HSE06 on r²SCAN geometries gives an O atom (bonded to 1 In and 2 Ga; 3.21 Å from the defect) at interstitial H (charge -1; as H on metal; nearest metals Zn at 1.8 Å, In at 2.0 Å, Ga at 2.8 Å, Ga at 3.1 Å and In at 3.2 Å) in amorphous InGaZnO4 (remark: such values missed their lab check; a learned potential made the glass; usually not the lowest form at this charge) a quadrupole coupling C_Q of ¹⁷O of 5.60 MHz.